Calculated properties

Dissolved Au in TaN [P-62m] (rich limits set by the pure elements or spontaneous vacancies, ignoring other compounds) was studied in optB86b-vdW on r2SCAN geometries (remark: not checked against measurements; may not be converged with the cell's size; this route is in doubt), where its equilibrium E$_a$ for interstitial diffusion from the ground-state site, Ta-rich equals 7.40 eV and its equilibrium E$_a$ for interstitial diffusion from the ground-state site, N-rich equals 10.08 eV.